Simulation summary

* Ba2PCl (space group R-3m), +1.6% uniaxial strain along [11-20]: r2SCAN E_strain 1.167 meV per atom, applied uniaxial stress (σ > 0 for tension) 0.742 GPa
* Sr3AlAs3 (space group Cmce), -3% uniaxial strain along [100]: PET-OMAD-S (machine-learned potential) E_strain 5.966 meV per atom, applied uniaxial stress (σ > 0 for tension) -2.359 GPa
* Zr2TaCo2Si3 (space group Cmc21), +0.8% biaxial strain in the (001) plane: PET-OMat-S (machine-learned potential) E_strain 1.910 meV per atom, average in-plane normal stress (+ tensile, − compressive) 2.597 GPa
* CaMg2Bi2 (space group P-3m1), +1% uniaxial strain along [1-100]: r2SCAN E_strain 0.597 meV per atom, applied uniaxial stress (σ > 0 for tension) 0.648 GPa